Computed values

r²SCAN+U run on Sr2CoCmO6 (space group P-1, No. 2) finished: distance to the next valence band of its spin = 0.33 eV
r2SCAN run on Ba2HoOsO6 (space group Fm-3m, No. 225) finished: distance to the next valence band of its spin = 0.34 eV
r2SCAN run on LiCm(CN2)2 (space group P2_1/m, No. 11) finished: distance to the next valence band of its spin = 0.15 eV
r²SCAN+U run on BaMgNiF6 (space group P-31c) finished: distance to the next valence band of its spin = 0.00 eV, distance to the valence top of the other spin = 0.12 eV
r2SCAN run on CdRhPuO6 (space group P-31c, No. 163) finished: distance to the next valence band of its spin = 0.00 eV
r2SCAN run on Ba2EuB6O12 (space group R-3, No. 148) finished: distance to the next valence band of its spin = 0.00 eV
r²SCAN+U run on Mg2TaVO6 (space group R3, No. 146) finished: distance to the next valence band of its spin = 0.05 eV
r2SCAN run on Ag2CrTi2S6 (space group C2/m) finished: distance to the next valence band of its spin = 0.54 eV
r²SCAN+U run on Mg2NiO3 (space group C2/m, No. 12) finished: distance to the next valence band of its spin = 0.00 eV
r²SCAN+U run on Fr3Ni2F7 (space group I4/mmm, No. 139) finished: distance to the next valence band of its spin = 0.00 eV
r2SCAN run on PbCrPaO6 (space group P312, No. 149) finished: distance to the next valence band of its spin = 0.23 eV
r²SCAN+rVV10 run on TlMnScTe3 (space group Cmcm, No. 63) finished: distance to the next valence band of its spin = 0.05 eV
r²SCAN+rVV10 run on Fr2AgPuBr6 (space group Fm-3m, No. 225) finished: distance to the next valence band of its spin = 0.00 eV, distance to the valence top of the other spin = 1.00 eV
r²SCAN+rVV10 run on C12H16Br4CuN2 (space group P-1, No. 2) finished: distance to the next valence band of its spin = 0.10 eV
r²SCAN+U run on Sr3AcV2O8 (space group C2, No. 5) finished: distance to the next valence band of its spin = 0.55 eV
r²SCAN+rVV10 run on Cs4CrS4 (space group P4_2/nmc, No. 137) finished: distance to the next valence band of its spin = 0.00 eV
r²SCAN+U run on Cs2RbUCl6 (space group Pmmn, No. 59) finished: distance to the next valence band of its spin = 0.00 eV
r2SCAN run on Na3PaPu2N6 (space group C2/m, No. 12) finished: distance to the next valence band of its spin = 0.00 eV
r²SCAN+U run on α-MnSO4 finished: distance to the next valence band of its spin = 0.04 eV
r2SCAN run on Li6Np2O7 (space group P-1, No. 2) finished: distance to the next valence band of its spin = 0.00 eV
r²SCAN+U run on CsCrW2O8 (space group P-3m1, No. 164) finished: distance to the next valence band of its spin = 0.05 eV
r²SCAN+rVV10 run on tetragonal FeSe finished: distance to the next valence band of its spin = 0.81 eV
r2SCAN run on Sr2InOsO6 (space group P21/c) finished: distance to the next valence band of its spin = 0.14 eV
r²SCAN+rVV10 run on Cs2NpSe3 (space group C2/m) finished: distance to the next valence band of its spin = 0.02 eV